Relaxed structures from a DFT study of Zn on Al's site at the Al core of the 30° Shockley partial in AlAs (F-43m)

They can include metastable forms and reference structures, such as a clean host or a free molecule. Learned potentials proposed many of the starting structures, and made any amorphous part.

The defect in the dipole's cell (Al287As288Zn, net moment 1 μB), relaxed in r2SCAN:
576
Lattice="21.4726 -19.6914 0.9582 20.3661 19.6914 -0.876 0 0 16.0645" pbc="T T T"
As 12.514 9.417 -0.374
Al 14.851 10.227 -0.254
Al 28.767 10.236 -0.316
As 17.218 6.142 -0.203
As 24.187 6.13 -0.173
Al 26.498 6.949 -0.231
Al 19.544 6.951 -0.171
As 19.514 9.409 -0.187
As 26.463 9.407 -0.235
Al 21.835 10.223 -0.183
As 14.877 12.691 -0.231
Al 17.21 13.507 -0.157
Al 24.148 13.5 -0.179
As 21.949 2.854 -0.088
Al 17.289 3.686 -0.135
Al 24.264 3.67 -0.115
As 21.835 12.683 -0.149
As 17.276 15.969 -0.072
As 24.17 15.959 -0.104
Al 15.24 0.417 0.04
Al 22.074 0.397 0.036
Al 19.609 16.805 -0.047
As 12.994 -0.46 0.127
Al 26.907 -2.835 0.232
Al 13.016 -2.923 0.28
As 29.342 -6.95 0.387
As 31.682 -3.595 0.378
Al 10.744 -6.307 0.463
Al 31.669 -6.079 0.478
As 10.779 -3.895 0.469
As 8.401 -7.013 0.591
Al 6.102 -2.9 0.708
Al 34.036 -2.85 0.812
As 6.15 -0.426 0.848
Al 3.911 0.446 0.953
As 41.281 -0.422 1.058
Al 38.983 0.414 1.116
As 34.25 -0.393 1.189
As 4.236 2.889 1.203
Al 6.596 3.689 1.271
As 6.654 6.148 1.373
Al 34.562 3.762 1.46
As 34.588 6.207 1.503
As 32.249 3.036 1.647
Al 9 6.936 1.555
Al 29.947 7.01 1.648
Al 11.347 10.263 1.611
As 11.441 2.82 1.665
As 13.708 6.138 1.711
As 29.938 9.456 1.674
As 9.597 -0.613 1.755
Al 13.765 3.68 1.786
Al 27.722 3.692 1.801
As 20.708 6.133 1.845
As 27.655 6.156 1.777
Al 23.027 6.946 1.833
Al 16.041 6.954 1.792
As 16.023 9.414 1.767
As 22.993 9.405 1.822
Al 18.352 10.227 1.819
Al 25.306 10.22 1.781
As 25.298 12.677 1.812
As 18.459 2.861 1.895
As 25.421 2.855 1.899
Al 20.78 3.675 1.906
As 18.366 12.689 1.852
Al 20.689 13.508 1.87
Al 23.06 16.804 1.932
As 30.12 -0.438 2.006
Al 25.566 0.392 1.993
As 20.741 15.969 1.953
As 16.306 -0.414 2.104
As 23.253 -0.42 2.052
Al 11.787 0.405 2.054
Al 18.611 0.409 2.058
Al 32.239 0.663 2.113
As 18.764 -16.815 2.197
Al 21.079 -15.983 2.162
As 21.145 -13.524 2.243
As 21.081 -3.691 2.184
Al 16.44 -2.871 2.211
Al 23.4 -2.873 2.185
Al 16.532 -12.685 2.301
Al 23.468 -12.704 2.253
As 16.533 -10.231 2.329
As 23.493 -10.244 2.282
Al 18.847 -9.418 2.284
Al 25.821 -9.427 2.327
As 18.824 -6.962 2.268
As 25.816 -6.967 2.3
Al 14.181 -6.164 2.349
Al 21.141 -6.147 2.252
As 14.14 -3.705 2.308
As 28.111 -3.681 2.277
Al 30.445 -2.835 2.346
Al 28.144 -6.138 2.37
Al 9.565 -3.015 2.395
As 30.496 -10.278 2.471
Al 11.893 -9.449 2.46
As 11.88 -7.001 2.495
As 32.839 -6.951 2.517
Al 7.24 -6.205 2.61
Al 35.182 -6.167 2.725
As 7.254 -3.754 2.666
Al 7.501 0.417 2.735
As 35.24 -3.703 2.805
Al 37.594 -2.893 2.901
As 2.842 -0.422 2.97
Al 0.552 0.421 3.026
As 37.819 -0.434 3.102
Al 35.535 0.4 3.174
As 7.819 2.826 3.264
As 35.679 2.869 3.429
Al 33.43 6.998 3.532
Al 10.189 3.593 3.607
As 10.182 6.076 3.593
As 12.514 9.414 3.643
Al 31.102 3.833 3.665
As 31.099 6.261 3.656
Al 12.513 6.939 3.696
Al 28.777 10.247 3.697
As 14.945 2.857 3.834
As 28.862 2.867 3.824
As 17.213 6.133 3.815
As 24.19 6.136 3.842
Al 19.541 6.947 3.847
Al 26.497 6.966 3.784
As 19.516 9.408 3.829
As 26.468 9.422 3.782
Al 14.848 10.232 3.764
Al 21.838 10.225 3.834
As 14.869 12.699 3.788
Al 24.164 13.51 3.837
As 21.948 2.858 3.926
Al 17.279 3.675 3.885
Al 24.258 3.675 3.893
As 21.847 12.688 3.866
Al 17.203 13.508 3.862
As 24.218 15.975 3.91
Al 22.093 0.402 4.043
Al 28.975 0.393 3.989
As 17.259 15.97 3.953
Al 19.59 16.802 3.972
As 19.793 -0.419 4.061
As 26.682 -0.424 4.057
Al 15.085 0.409 4.079
As 22.223 -16.81 4.166
Al 17.617 -15.986 4.22
Al 24.553 -15.981 4.177
As 17.608 -3.696 4.215
As 24.579 -3.695 4.218
Al 19.916 -2.874 4.183
As 12.747 -0.428 4.191
As 17.671 -13.523 4.295
As 24.627 -13.522 4.264
Al 19.987 -12.701 4.259
Al 26.96 -12.707 4.33
As 20.003 -10.241 4.289
As 26.995 -10.243 4.349
Al 15.374 -9.427 4.349
Al 22.324 -9.424 4.287
As 15.354 -6.974 4.341
As 22.308 -6.965 4.268
Al 17.663 -6.152 4.278
Al 24.634 -6.151 4.293
Al 12.958 -2.882 4.301
Al 26.904 -2.87 4.25
As 13.068 -10.252 4.437
As 29.342 -6.952 4.404
As 31.707 -3.622 4.408
Al 29.33 -9.427 4.455
Al 10.689 -6.147 4.487
Al 31.676 -6.105 4.501
As 10.645 -3.656 4.5
As 8.394 -6.991 4.606
Al 6.175 -2.898 4.72
Al 34.07 -2.878 4.815
As 6.437 -0.432 4.815
Al 4.095 0.415 4.94
Al 32.22 0.665 5.04
As 41.211 -0.424 5.086
As 34.373 -0.437 5.18
Al 38.918 0.417 5.153
As 4.267 2.871 5.211
Al 6.615 3.678 5.27
As 6.663 6.141 5.378
Al 34.575 3.758 5.46
As 34.589 6.203 5.523
As 32.269 3.014 5.634
Al 9.005 6.935 5.565
Al 11.349 10.259 5.63
As 11.397 2.79 5.707
As 13.696 6.119 5.731
Al 29.942 7.017 5.685
As 29.934 9.461 5.693
Al 13.742 3.654 5.812
Al 27.702 3.692 5.823
As 27.652 6.152 5.786
Al 16.032 6.944 5.808
Al 23.027 6.945 5.85
As 16.02 9.407 5.78
As 22.991 9.403 5.839
Al 18.35 10.223 5.834
Al 25.304 10.216 5.801
As 25.293 12.672 5.835
As 18.465 2.861 5.91
As 25.405 2.859 5.914
Al 20.783 3.675 5.924
As 20.709 6.132 5.861
As 18.367 12.685 5.865
Al 20.69 13.508 5.881
Al 23.065 16.81 5.932
As 30.231 -0.385 5.998
Al 18.624 0.408 6.044
Al 25.53 0.401 6.049
As 20.746 15.97 5.959
As 16.326 -0.421 6.057
As 23.232 -0.425 6.076
As 18.748 -16.814 6.218
Al 21.067 -15.982 6.182
As 21.078 -3.692 6.207
Al 16.44 -2.877 6.211
Al 23.396 -2.877 6.208
As 21.139 -13.522 6.26
Al 16.532 -12.686 6.318
Al 23.462 -12.697 6.271
As 23.492 -10.238 6.299
Al 18.846 -9.419 6.303
Al 25.822 -9.423 6.346
As 18.821 -6.963 6.29
As 25.82 -6.961 6.317
Al 14.185 -6.171 6.349
Al 21.139 -6.149 6.272
As 14.141 -3.714 6.285
As 28.12 -3.672 6.296
Al 30.453 -2.826 6.342
Al 11.658 0.391 6.273
As 16.531 -10.231 6.351
Al 11.892 -9.455 6.445
As 11.882 -7.008 6.441
Al 28.151 -6.136 6.389
As 30.497 -10.28 6.485
As 32.84 -6.956 6.541
Al 7.235 -6.218 6.639
Al 9.537 -3.011 6.633
Al 35.179 -6.157 6.749
As 7.231 -3.77 6.721
As 35.225 -3.69 6.847
Al 37.578 -2.88 6.926
As 2.869 -0.414 6.914
Al 0.571 0.421 6.993
Al 7.368 0.441 6.958
As 37.739 -0.416 7.144
As 9.54 -0.605 7.256
Al 35.436 0.445 7.267
As 7.781 2.86 7.302
As 35.656 2.897 7.46
Al 10.167 3.61 7.637
As 10.174 6.088 7.612
Al 33.423 7.005 7.551
Al 31.104 3.76 7.674
As 31.109 6.211 7.663
Al 12.51 6.94 7.713
As 12.516 9.413 7.66
Al 28.767 10.234 7.718
As 14.968 2.859 7.847
As 28.842 2.887 7.838
As 17.218 6.141 7.83
Al 26.496 6.946 7.807
As 19.514 9.409 7.846
As 26.463 9.404 7.798
Al 14.851 10.23 7.777
As 14.877 12.695 7.799
As 21.946 2.854 7.946
Al 17.289 3.686 7.898
Al 24.258 3.672 7.924
As 24.185 6.13 7.861
Al 19.544 6.951 7.863
Al 21.835 10.223 7.851
As 21.834 12.683 7.884
Al 17.21 13.511 7.874
Al 24.147 13.501 7.854
As 24.17 15.96 7.929
Al 29.014 0.441 7.965
As 17.274 15.972 7.958
Al 19.607 16.807 7.983
As 19.762 -0.416 8.085
As 26.721 -0.413 8.053
Al 15.24 0.416 8.074
Al 22.073 0.398 8.072
As 22.229 -16.81 8.172
Al 17.605 -15.985 8.243
Al 24.561 -15.983 8.181
As 17.591 -3.689 8.233
As 24.585 -3.691 8.235
Al 19.904 -2.871 8.201
As 12.994 -0.46 8.16
As 17.669 -13.523 8.313
As 24.63 -13.524 8.271
Al 19.984 -12.702 8.277
Al 26.966 -12.717 8.34
As 20.005 -10.242 8.306
Al 22.325 -9.423 8.305
As 22.312 -6.965 8.285
Al 17.652 -6.148 8.296
Al 24.637 -6.148 8.311
Al 13.016 -2.924 8.313
Al 26.91 -2.863 8.271
As 26.996 -10.25 8.363
Al 15.363 -9.423 8.367
As 15.338 -6.966 8.36
As 29.341 -6.955 8.422
As 31.692 -3.607 8.42
As 13.048 -10.231 8.454
Al 29.331 -9.43 8.47
Al 10.743 -6.309 8.495
Al 31.67 -6.092 8.515
As 10.779 -3.897 8.502
As 8.401 -7.015 8.623
Al 6.102 -2.9 8.741
Al 34.045 -2.823 8.853
As 6.149 -0.427 8.88
Al 3.91 0.446 8.985
As 41.266 -0.42 9.082
Al 38.963 0.413 9.14
As 34.205 -0.375 9.227
As 4.236 2.888 9.236
Al 6.597 3.688 9.303
As 6.654 6.148 9.406
Al 34.538 3.755 9.501
As 34.584 6.202 9.539
Al 9 6.936 9.588
Al 11.348 10.261 9.644
As 11.441 2.82 9.698
As 32.234 3.022 9.663
As 13.708 6.138 9.744
Al 29.953 7.003 9.692
As 29.939 9.45 9.706
As 9.597 -0.614 9.788
Al 13.766 3.679 9.819
As 27.661 6.143 9.807
Al 16.04 6.955 9.824
As 16.022 9.415 9.798
Al 25.306 10.22 9.814
As 25.298 12.677 9.844
As 18.46 2.861 9.929
As 25.421 2.856 9.937
Al 20.781 3.675 9.944
Al 27.724 3.68 9.882
As 20.708 6.132 9.878
Al 23.027 6.945 9.871
As 22.993 9.404 9.855
Al 18.351 10.229 9.852
As 18.364 12.691 9.884
Al 20.687 13.51 9.901
As 30.083 -0.428 9.979
As 20.739 15.972 9.984
Al 23.058 16.806 9.963
As 16.308 -0.415 10.137
As 23.26 -0.421 10.084
Al 11.787 0.405 10.087
Al 18.613 0.408 10.093
Al 25.569 0.4 10.068
As 18.755 -16.816 10.228
Al 21.071 -15.985 10.194
As 21.082 -3.69 10.217
Al 16.44 -2.871 10.244
Al 23.401 -2.875 10.226
As 21.142 -13.525 10.274
Al 16.526 -12.687 10.335
Al 23.466 -12.705 10.285
As 23.491 -10.245 10.315
Al 18.845 -9.419 10.317
As 18.824 -6.962 10.301
As 25.812 -6.969 10.334
Al 21.141 -6.147 10.285
As 14.141 -3.706 10.34
As 28.099 -3.689 10.317
Al 32.218 0.67 10.333
As 16.531 -10.232 10.361
Al 25.819 -9.429 10.36
Al 14.181 -6.165 10.382
Al 28.141 -6.146 10.407
Al 9.564 -3.015 10.428
Al 30.422 -2.831 10.357
As 30.496 -10.278 10.504
Al 11.893 -9.452 10.495
As 11.88 -7.003 10.527
As 32.842 -6.954 10.55
Al 7.24 -6.207 10.643
As 7.254 -3.755 10.699
Al 35.183 -6.16 10.756
As 35.242 -3.699 10.839
Al 7.5 0.416 10.767
Al 37.593 -2.885 10.933
As 2.837 -0.421 10.999
As 37.817 -0.429 11.129
Al 0.544 0.421 11.053
Al 35.516 0.378 11.219
As 7.819 2.826 11.297
As 35.663 2.859 11.464
Al 10.189 3.593 11.639
As 10.182 6.076 11.626
Al 33.428 6.998 11.569
Al 31.137 3.815 11.715
As 31.103 6.252 11.695
Al 12.512 6.94 11.73
As 12.514 9.415 11.677
Al 28.779 10.243 11.731
As 17.213 6.134 11.847
Al 26.502 6.962 11.818
As 26.47 9.42 11.81
Al 14.848 10.233 11.795
As 14.869 12.699 11.819
As 14.945 2.857 11.867
As 28.886 2.853 11.874
Al 17.279 3.675 11.918
Al 24.266 3.671 11.945
As 24.194 6.132 11.875
Al 19.54 6.948 11.88
As 19.515 9.409 11.861
Al 21.837 10.226 11.867
As 21.846 12.689 11.898
Al 17.202 13.511 11.894
Al 24.163 13.511 11.868
As 24.217 15.976 11.942
As 21.953 2.857 11.96
As 17.258 15.972 11.984
Al 19.589 16.804 12.004
As 19.801 -0.418 12.094
As 26.701 -0.418 12.108
Al 15.086 0.409 12.111
Al 22.104 0.402 12.084
Al 29.017 0.367 12.051
As 22.22 -16.809 12.195
Al 24.551 -15.981 12.208
As 17.61 -3.695 12.248
Al 19.918 -2.873 12.218
As 12.748 -0.428 12.223
Al 17.597 -15.991 12.252
As 17.669 -13.527 12.326
As 24.626 -13.522 12.296
Al 19.983 -12.703 12.291
As 20.002 -10.242 12.321
Al 22.323 -9.424 12.32
As 22.308 -6.966 12.301
Al 17.664 -6.151 12.311
Al 24.633 -6.15 12.329
As 24.579 -3.694 12.255
Al 12.958 -2.882 12.333
Al 26.903 -2.863 12.297
Al 26.96 -12.706 12.362
As 26.996 -10.242 12.381
Al 15.375 -9.427 12.382
As 15.355 -6.973 12.373
As 29.346 -6.948 12.437
As 31.709 -3.602 12.422
As 13.069 -10.252 12.471
Al 29.331 -9.422 12.488
Al 10.689 -6.148 12.519
Al 31.677 -6.084 12.523
As 10.645 -3.657 12.532
As 8.395 -6.994 12.638
Al 6.173 -2.898 12.752
As 6.433 -0.431 12.846
Al 34.081 -2.856 12.852
Al 32.276 0.647 12.927
Al 4.092 0.415 12.97
As 41.214 -0.423 13.117
Al 38.92 0.415 13.18
As 4.266 2.872 13.241
As 34.432 -0.447 13.26
Al 6.614 3.678 13.302
As 6.663 6.142 13.41
Al 34.559 3.759 13.496
As 34.595 6.207 13.556
Al 9.004 6.937 13.597
As 11.397 2.79 13.739
As 32.283 2.988 13.69
Al 29.948 7.013 13.722
As 29.938 9.459 13.728
Al 11.346 10.267 13.66
Al 13.742 3.655 13.844
As 13.696 6.12 13.764
As 27.656 6.155 13.814
Al 16.032 6.944 13.84
As 16.019 9.407 13.812
Al 25.306 10.216 13.83
As 18.465 2.862 13.941
Al 27.729 3.692 13.879
As 20.711 6.132 13.893
Al 23.029 6.944 13.882
As 22.992 9.403 13.87
Al 18.349 10.224 13.866
As 18.366 12.685 13.896
As 25.293 12.672 13.865
Al 20.69 13.508 13.913
As 30.311 -0.35 14.027
As 25.425 2.852 13.951
Al 20.785 3.674 13.957
As 20.745 15.97 13.99
Al 23.064 16.81 13.965
As 16.327 -0.421 14.089
As 23.248 -0.421 14.112
Al 18.626 0.408 14.075
Al 25.563 0.389 14.123
As 18.745 -16.814 14.246
Al 21.064 -15.982 14.212
As 21.081 -3.691 14.24
Al 16.441 -2.876 14.243
Al 23.399 -2.873 14.247
As 21.14 -13.522 14.291
Al 16.534 -12.683 14.349
Al 23.462 -12.696 14.302
As 23.493 -10.237 14.33
Al 18.847 -9.417 14.335
As 18.823 -6.961 14.323
As 25.824 -6.958 14.349
Al 21.14 -6.147 14.305
As 14.142 -3.713 14.317
As 28.129 -3.659 14.33
Al 30.453 -2.763 14.343
Al 11.658 0.391 14.305
As 16.534 -10.229 14.383
Al 25.823 -9.419 14.377
Al 14.186 -6.169 14.381
Al 28.153 -6.12 14.419
As 30.497 -10.278 14.517
Al 11.893 -9.453 14.477
As 11.883 -7.006 14.473
As 32.837 -6.947 14.568
Al 7.235 -6.218 14.67
Al 9.537 -3.011 14.664
Al 35.179 -6.162 14.783
As 7.231 -3.77 14.752
As 35.229 -3.699 14.878
As 2.87 -0.414 14.947
Al 37.579 -2.88 14.961
Al 0.572 0.422 15.026
Al 7.367 0.441 14.989
As 37.777 -0.42 15.192
As 9.54 -0.605 15.287
Al 35.485 0.445 15.287
As 7.78 2.861 15.334
As 35.668 2.899 15.488
As 10.174 6.089 15.643
Al 33.428 7.014 15.578
Al 10.166 3.611 15.669
Al 31.092 3.758 15.689
As 31.123 6.213 15.702
Al 12.509 6.942 15.745
As 14.968 2.859 15.879
As 28.855 2.89 15.872
Zn 29.063 0.46 15.966
As 19.761 -0.415 16.116
As 26.771 -0.407 16.107
As 22.229 -16.81 16.203
Al 24.561 -15.982 16.212
Al 19.904 -2.87 16.233
Al 17.612 -15.983 16.275
As 17.673 -13.521 16.345
As 24.63 -13.523 16.303
Al 19.987 -12.701 16.309
As 20.006 -10.241 16.338
Al 22.326 -9.423 16.337
As 22.312 -6.966 16.317
Al 17.653 -6.146 16.328
Al 24.636 -6.147 16.342
As 17.592 -3.688 16.266
As 24.589 -3.695 16.267
Al 26.966 -12.715 16.372
As 26.997 -10.249 16.394
Al 15.366 -9.419 16.398
As 15.34 -6.963 16.393
As 13.052 -10.224 16.487
Al 29.331 -9.425 16.502
